Computed values

Formula, Symmetry, System, Functional, Remark, Result
kesterite-type Cu2ZnSnS4, -, "Rh_Sn, 1 in 4", TM, -, calculated HOMO-LUMO energy gap ΔE_HL 0.000 eV
LiSc2RuO6, P21/c, "neutral Ru vacancy, 40-atom cell", PBEsol, not the ground state, calculated HOMO-LUMO energy gap ΔE_HL 0.000 eV
Cd2HgS3, P63mc, "neutral Cd vacancy (site 2 of 2), 36-atom cell", HSE06, -, calculated HOMO-LUMO energy gap ΔE_HL 0.000 eV
orthorhombic CdHg3ZnSe5, "Imm2, #44", "Bi_Se (site 4 of 5), 1 in 15", WC, -, calculated HOMO-LUMO energy gap ΔE_HL 0.000 eV
1T-TiS2, -, "Nb_Ti, 1 in 9", PBEsol, -, calculated HOMO-LUMO energy gap ΔE_HL 0.000 eV
triclinic MgCu2P2O8, "P1, #1", "Sb_P (site 2 of 2), 1 in 8", B3LYP, -, calculated HOMO-LUMO energy gap ΔE_HL 3.504 eV; total spin magnetic moment of the cell 0.000 Bohr magnetons; maximum local spin moment 0.775 Bohr magnetons
monoclinic In4NAs3, "P21, #4", -, HSE06, -, calculated HOMO-LUMO energy gap ΔE_HL 0.068 eV
cinnabar-type HgTe, -, "Pt_Hg, 1 in 12", LDA (VWN), -, calculated HOMO-LUMO energy gap ΔE_HL 0.199 eV